When VTiSc2O6 in R3, No. 146 is calculated with r²SCAN+U and HSE06, the centre of the most intense infrared absorption band is 425 cm-1, the integrated molar absorption coefficient of the strongest IR band is 3171 km/mol, the total infrared intensity is 12289 km/mol and the maximum polar-mode LO frequency ωLO is 724 cm-1.

When Sr3Ga3Ge2TaO14 in P321, No. 150 is calculated with DFT (r2SCAN), the powder SHG coefficient is 0.73 pm/V, the largest second-harmonic generation d coefficient for all-parallel polarisations is 1.05 pm/V and the Miller's ratio is 0.054 pm/V.